Calculated properties

Compound; Case; Theory; Remark; Piezoelectric constant d33,f of a clamped film (along its normal) [pm/V]
wurtzite AlN with Sc on 33.3% of the cation sites; (0001) film at -2% biaxial strain, one quasi-random Al32Sc16N48 cell, single domain; DFT (PBEsol); not checked against measurements; 7.88